GGA-PBEsol predicts that Co substituting for Ni in Ti3NiS6 [P-31c] (1 in 4) has a DOS near E$_F$ (about ±0.4 eV) of 0.440 states/eV per atom.